Calculated properties

When 7 atomic planes of N-terminated cubic (rock-salt) TaN(111) sandwiched between two bcc Mo(110) electrodes (lowest layer named first, shared in-plane supercell holding 6:5:6 surface cells, peak strain 0.9%, angle between close-packed rows across the lower interface 19°, across the upper 19°) is calculated with RPBE (remark: the same calculation in r2SCAN missed its lab check; an idealized interface), the interfacial work of adhesion between TaN and the underlying Mo is 1.82 J/m2.